trimolybdenum silicide (space group Pm3̄n), off-center Cl on the Mo site | DFT-r2SCAN (remark: not checked against measurements) | formation energy above that of the most favorable Cl site, at the Mo-rich extreme where the formation energy of a native defect falls to zero: 1.39 eV | formation energy above that of the most favorable Cl site, at the Si-rich extreme where the formation energy of a native defect falls to zero: 0.00 eV | relative formation energy of Cl (most stable site = 0) at chemical potentials midway between the two limits: 0.00 eV